Calculated properties

| crystal | space group | system | theory | calculated VBM–CBM gap [eV] |
|---|---|---|---|---|
| orthorhombic Ni2Ge(010) slab | Pnma, #62 | film thickness 7.7 Å | r2SCAN meta-GGA | 0.00 |